At the optPBE-vdW level, C18H10F3NO6S4 (space group P-1) (at 2 GPa) shows a CBM effective mass of 6.21 m0.